| Crystal | Space group | System | Method | Remark | Result |
|---|---|---|---|---|---|
| Si(100)-(2×1), with one Cl on each dimer atom | - | F atom (in F4Hf; bonded to Hf, and to Si of the surface) of reacted HfF4 (turned into ClF4Hf (with Cl from the slab, on Si)), coverage 0.85 per nm² | HSE06 ΔSCF on r2SCAN+rVV10 geometries | its lab check passed, but had no case like this; other products may be lower | core-level F 1s binding energy (from the vacuum level of the adsorbate-free surface, calibrated to one measured line) 691.92 eV |
| shorted metal-ferroelectric-metal structure of Pca2_1 HfO2(001) with Ti-terminated TiN(111) as top and bottom electrodes | - | single-domain slab with 4 cation planes, rock-salt-structured TiN strained to match it, abrupt contacts, P = 0 for cubic fluorite | r2SCAN+rVV10 | not checked against measurements; rough, as the film has no bulk-like middle | out-of-plane polarization in the film's middle as a share of the bulk's 102 % |
| +2 charged peroxide defect (self-trapped holes) in amorphous indium gallium zinc oxide (In:Ga:Zn = 2:1:2) | - | on atoms within a few Å of an O site at the VBM, initially bonded to In (2.02 Å), In (2.08 Å) and Zn (2.14 Å) | HSE06 | a learned potential made the glass; not checked against measurements, and a related check on crystals missed; one site in one model; includes a lasting rearrangement of the glass | transition level below conduction band (+2/0) 1.44 eV; transition level above valence band (+2/0) 0.81 eV |
| glassy InGaZnO4 | - | Ga atom (bonded to 4 O at 1.83 to 1.90 Å), defect-free, melt-quenched sample 4 | HSE06 on r2SCAN geometries | such values missed their lab check; a learned potential made the glass; the sign means little, as η is near 1 | quadrupole coupling C_Q of ⁷¹Ga 15.3 MHz |
| GaN(11-20) clean surface | - | reaction GaCl3(g) → GaCl2* + Cl* (dissociative adsorption; GaCl2 goes to the Ga atom and Cl to the N atom) at two bonded surface atoms (bare Ga and bare N), lateral cell area of 1.14 nm² | r2SCAN+rVV10 | - | zero-point correction to the adsorption energy before reaction 0.04 eV |
| amorphous In-Ga oxide (In:Ga = 1:5) | - | O atom (bonded to 3 Ga at 1.81 to 1.93 Å) (the lower in coupling of 2 such), defect-free, quenched sample 2 | r2SCAN with semicore states | such values missed their lab check; a learned potential made the glass | quadrupole coupling C_Q of ¹⁷O 3.93 MHz |
| YNi4B | P6/mmm | - | LAK | not checked against measurements | ballistic conductance per area (across the (0001) plane) 0.627 ×10¹⁵ S/m²; ballistic conductance per area (across the (10-10) plane) 0.334 ×10¹⁵ S/m²; ballistic conductance per area (across the (11-20) plane) 0.338 ×10¹⁵ S/m²; ballistic conductance per area (across the (10-11) plane) 0.481 ×10¹⁵ S/m²; ballistic conductance per area (mean over all planes) 0.474 ×10¹⁵ S/m² |
| O_i defect in amorphous In-Ga oxide, cation ratio In:Ga = 1:1 | - | site mean | DD-PBE0 | a learned potential made the glass; not checked against measurements, and a related check on crystals missed | transition level below conduction band (0/-2) 1.34 eV; transition level above valence band (0/-2) 2.25 eV |